Computed values

| Compound | Symmetry | Theory | Sommerfeld coefficient γ [mJ/(mol K²)] |
|---|---|---|---|
| TlAuRa₂ | Amm2 | PBEsol with the coupling to phonons | 7.89 |
| GaMoTi₂ | Fm-3m | PBEsol with the coupling to phonons | 8.37 |
| AlPd₂Si | Fm-3m | PBEsol with the coupling to phonons | 4.98 |
| ZrCu₂S₄ | P-3m1 | PBEsol with the coupling to phonons | 7.49 |
| Pt₅Ac₃ | P-62m | PBEsol with the coupling to phonons | 9.74 |
| La₂SeI | R-3m | PBEsol with the coupling to phonons | 11.08 |
| CaCd2 | P63/mmc | PBEsol with the coupling to phonons | 4.13 |
| CdRh₃Ba₂ | R-3m | PBEsol with the coupling to phonons | 11.47 |
| LiRuGa2 | P4/mmm | PBEsol with the coupling to phonons | 2.51 |
| ThBiSb | P4/nmm | PBEsol with the coupling to phonons | 3.19 |
| RuReNb₂ | Fm-3m | PBEsol with the coupling to phonons | 14.51 |
| AuAgSr₂ | Amm2 | PBEsol with the coupling to phonons | 7.21 |
| HgPdBa₂ | Amm2 | PBEsol with the coupling to phonons | 11.17 |
| RhSr₂Ge | P4/nmm | PBEsol with the coupling to phonons | 5.69 |
| LiCu2Si | Fm-3m | PBEsol with the coupling to phonons | 2.66 |
| Zr₃Hf₂S₃ | P-6m2 | PBEsol with the coupling to phonons | 14.47 |
| LaGa4 | I4/mmm | PBEsol with the coupling to phonons | 5.68 |
| In₂MgLu | Cmcm | PBEsol with the coupling to phonons | 5.01 |
| Ti₂SiC MAX phase | - | PBEsol with the coupling to phonons | 4.60 |
| AuSnAs | P213 | PBEsol with the coupling to phonons | 2.77 |
| BaHg | Pm-3m | PBEsol with the coupling to phonons | 4.54 |
| In₈IrY₂ | P4/mmm | PBEsol with the coupling to phonons | 13.17 |
| Al₂Ti₅C₂N | R-3m | PBEsol with the coupling to phonons | 10.40 |
| TiHfN₂ | I4₁/amd | PBEsol with the coupling to phonons | 6.65 |